{"formula": "NaRhSe2", "sg": "R-3m, no. 166", "xc": "hybrid DFT (HSE06)", "calculated Eg^dir [eV]": 1.823}
{"formula": "WMoO6", "sg": "R3m", "xc": "r2SCAN0", "calculated Eg^dir [eV]": 4.364}